DFT results

According to r²SCAN+rVV10, the band of the antisymmetric Si-C stretch of CH3 bonded to Si (mixed with the rock of CH3 bonded to Si; one mode per cell) at the reacting site after the step O-H* + SiMe3(NMe2) → O-SiMe3* + HNMe2 on (-111) facet of monoclinic ZrO2 hydroxylated to 4.5 bridging OH sites per nm² (1.3 nm² supercell) (remark: such values missed their lab check in r2SCAN+rVV10; the product may have lower forms) has a ν̃_harm of 683 cm⁻¹ and a harmonic wavenumber after deuteration (H → D) of 563 cm⁻¹.

At the LDA + Kubo-Greenwood on PBEsol geometries level, randomly located nitrogen interstitial defects (N_i) in cubic Al in Fm-3m, #225 (2.9 defects per 100 lattice sites, static lattice, directionally averaged) (remark: not checked against measurements) shows a residual electrical resistivity of 9.9 uOhm cm and a concentration-normalised residual resistivity of the defects of 3.4 μΩ cm per % of sites.

According to HSE06 on r²SCAN geometries, an O atom (bonded to 1 Ga and 2 Zn at 1.79 to 1.94 Å) (the higher in coupling of 2 such) in a-InGaZnO (In:Ga:Zn = 3:1:1) (quenched sample no. 4, free of defects) (remark: such values missed their lab check; a learned potential made the glass; the sign means little, as η is near 1) has a ¹⁷O quadrupolar coupling constant C_Q of 5.04 MHz.

According to transition-state theory on HSE06-D3(BJ)//r²SCAN+rVV10 with a ωB97M-V cluster correction, the etch step (*N)2(*NH)SiF + HF(g) → (*N)(*NH)SiF2 + *NH (HF breaking the Si-N back bond (to *N)) on β-Si3N4(0001) with 6.0 OH and 6.0 NH per nm² (1.50 nm² cell) (remark: r2SCAN+rVV10 missed its lab check on barriers; the saddle may be that of another motion; the surface is metastable, as it has a lower form) has a log10 of the rate of passage through the TS in s⁻¹ per free site from the gas-phase reactant at 1 Torr and 25 °C of -12.8, a log10 of the rate of passage through the TS in s⁻¹ per free site from the gas-phase reactant at 1 Torr and 250 °C of -6.6, a log10 of the rate of passage through the TS in s⁻¹ per free site from the gas-phase reactant at 1 Torr and 600 °C of -3.2, a base-10 logarithm of the first-order rate constant in s⁻¹ for reaction of the adsorbed reactant at 25 °C of -10.2, a base-10 logarithm of the first-order rate constant in s⁻¹ for reaction of the adsorbed reactant at 250 °C of -0.9 and a base-10 logarithm of the first-order rate constant in s⁻¹ for reaction of the adsorbed reactant at 600 °C of 4.1.

At the hybrid DFT (HSE06) level, the F_O defect in a-In-Ga-Zn-O with a cation ratio of In:Ga:Zn = 1:2:1 (O site with bonds to Ga (1.82, 1.90 Å) and In (2.20 Å) before defect formation, ε_F at the CBM, μ = ½E(F2) and ½E(O2)) (remark: a learned potential made the glass; not checked against measurements; one site in one model; the ion has left its site, so it's more like an interstitial near a neutral vacancy) shows a formation energy in charge state -1 of 0.63 eV.

At the DFT (r2SCAN) level, interstitial O in amorphous In2O3 (at a site where it rests at charge 0 as a peroxide ion, with O bonded to In at 2.16 Å, In at 2.22 Å, and O bonded to In at 2.11 Å, In at 2.33 Å, In at 2.53 Å) (remark: a learned potential made the glass; not checked against measurements, and a related check on crystals missed; a single hole may be bound too weakly; one site in one model) shows a (0/1-) defect level below the bottom of the conduction band of 0.17 eV, a (1-/2-) defect level below the bottom of the conduction band of 0.35 eV, a (0/1-) defect level above the top of the valence band of 0.91 eV and a (1-/2-) defect level above the top of the valence band of 0.73 eV.

At the harmonic transition-state theory on optB88-vdW//rev-vdW-DF2 level, the reaction HCHO* → CH2* + O* on Pt(111) (remark: the same calculation in rev-vdW-DF2 missed its lab check on barriers) shows a log10 of the forward rate constant in s⁻¹ at 200 °C of -2.0, a log10 of the forward rate constant in s⁻¹ at 300 °C of 0.7, a log10 of the forward rate constant in s⁻¹ at 400 °C of 2.6, a log10 of the backward rate constant in site⁻¹ s⁻¹ at 300 °C and unit coverages of 2.2 and a log10 of the reactive sticking coefficient at 300 °C of -11.5.

According to hybrid DFT (HSE06), hexagonal Ir3LuB2 in P6/mmm, #191 (r2SCAN-relaxed structure) has a ballistic conductance per unit area across the (0001) plane of 0.509 ×10¹⁵ S/m², a ballistic conductance per unit area across the (10-10) plane of 0.316 ×10¹⁵ S/m², a ballistic conductance per unit area across the (11-20) plane of 0.316 ×10¹⁵ S/m² and a ballistic conductance per unit area across the (10-11) plane of 0.473 ×10¹⁵ S/m².